First-principles data

Formula	Space group	Case	Theory	Remark	Result
trigonal Se	P3221, trigonal	neutral Se vacancy (VSe), 27-atom cell	RPBE	-	theoretical gap between the highest occupied and lowest unoccupied levels 0.000 eV
Sn2GeS2Se4	-	As substituting for Se (site 1 of 4) in a sheet, 25% As	HSE06	-	theoretical gap between the highest occupied and lowest unoccupied levels 0.000 eV
CuAu-I-type GaAs0.5Sb0.5	-	substitutional Si impurity at the As site (SiAs), 1 in 8	PBEsol	-	theoretical gap between the highest occupied and lowest unoccupied levels 0.000 eV
2H-Se2W	-	neutral missing W atom (VW), 24-atom cell	HSE06	doubtful: the moment doesn't fit the electron count, so bands are partly filled on this k-mesh	theoretical gap between the highest occupied and lowest unoccupied levels 0.000 eV; net magnetic moment of the simulation cell (spin only) 1.489 μ_B; largest atomic spin magnetic moment 0.117 μ_B
Al5GaNP2As3	Cm	Sn substituting for P (site 2 of 2), 1 in 6	WC	-	theoretical gap between the highest occupied and lowest unoccupied levels 0.000 eV
trigonal Ge7Si4Sn	P3m1, trigonal	substitutional Bi impurity at the Si site (BiSi) (next to 1 Si and 3 Sn), 1 in 12	PBEsol	-	theoretical gap between the highest occupied and lowest unoccupied levels 0.000 eV
BaSnF4	-	neutral Sn vacancy in a sheet, 24-atom cell	HSE06@PBE	-	theoretical gap between the highest occupied and lowest unoccupied levels 2.459 eV
B1 HLi	-	substitutional Ga impurity at the Li site (GaLi), 1 in 27	PBEsol0	-	theoretical gap between the highest occupied and lowest unoccupied levels 2.118 eV
trigonal Ge5Si5Sn2	P3m1, trigonal	-	LDA	-	theoretical gap between the highest occupied and lowest unoccupied levels 0.000 eV
NaMo3Se3	P63/m	Li substituting for Na, 1 in 4	PBE	-	theoretical gap between the highest occupied and lowest unoccupied levels 0.000 eV
trigonal ordered Sn0.375Si0.125Ge0.5	P3m1, trigonal	substitutional In impurity at the Si site (InSi), 1 in 4	PBE	-	theoretical gap between the highest occupied and lowest unoccupied levels 0.000 eV
HfSeS	P3m1	Al substituting for Hf (site 1 of 2), 1 in 8	vdW-DF-cx	-	theoretical gap between the highest occupied and lowest unoccupied levels 0.000 eV
trigonal ordered In0.25Ga0.75N	P3m1, trigonal	substitutional O impurity at the N site (ON) (site 4 of 4), 25% O	WC	-	theoretical gap between the highest occupied and lowest unoccupied levels 0.000 eV
orthorhombic ordered Sn0.5Ge0.5O2	Cmmm, orthorhombic	neutral missing Sn atom (VSn), 24-atom cell	HSE06	-	theoretical gap between the highest occupied and lowest unoccupied levels 0.000 eV; largest atomic spin magnetic moment 0.531 μ_B
tetragonal ordered Hf0.5Zr0.5O2	P-4m2, tetragonal	substitutional Sb impurity at the Zr site (SbZr), 1 in 4	HSE06@PBE	-	theoretical gap between the highest occupied and lowest unoccupied levels 0.972 eV; net magnetic moment of the simulation cell (spin only) 0.999 μ_B; largest atomic spin magnetic moment 0.219 μ_B
trigonal GeSSe	P3m1, trigonal	substitutional As impurity at the Se site (AsSe), 1 in 9	PBE+D3(BJ)	-	theoretical gap between the highest occupied and lowest unoccupied levels 0.000 eV
R8 Si	-	substitutional Ge (GeSi) (site 2 of 2), 1 in 32	PBE0	-	theoretical gap between the highest occupied and lowest unoccupied levels 0.000 eV
trigonal AlAs3In2	P3m1, trigonal	neutral missing As atom (VAs) (next to 4 In), 24-atom cell	PW91	doubtful: the moment doesn't fit the electron count, so bands are partly filled on this k-mesh	theoretical gap between the highest occupied and lowest unoccupied levels 0.000 eV
Mo4Se3Te5	Cm	As substituting for Te (site 3 of 5), 20% As	LDA	-	theoretical gap between the highest occupied and lowest unoccupied levels 0.000 eV
hexagonal SSeW	P-6m2, hexagonal	neutral W-on-S antisite (WS), 24-atom cell	B3LYP	-	theoretical gap between the highest occupied and lowest unoccupied levels 1.044 eV; net magnetic moment of the simulation cell (spin only) 2 μ_B; largest atomic spin magnetic moment 1.678 μ_B
nevskite (BiSe)	-	-	HSE06	-	theoretical gap between the highest occupied and lowest unoccupied levels 0.136 eV
Li2NbBiO6	R-3	Hf substituting for Nb, 1 in 4	r2SCAN0	-	theoretical gap between the highest occupied and lowest unoccupied levels 0.000 eV; net magnetic moment of the simulation cell (spin only) 1 μ_B; largest atomic spin magnetic moment 0.082 μ_B
rhombohedral AlIn3NSb3	R3m, rhombohedral	neutral In-on-Al antisite (InAl), under +1.2% of biaxial strain in the (0001) plane (on the ordered crystal's own axes), 32-atom cell	r2SCAN+D3(BJ)-ATM	-	theoretical gap between the highest occupied and lowest unoccupied levels 0.000 eV
B2Te5	I4/m, #87	substitutional zinc on the boron site, 25% Zn substitution	PBEsol+U	-	theoretical gap between the highest occupied and lowest unoccupied levels 0.000 eV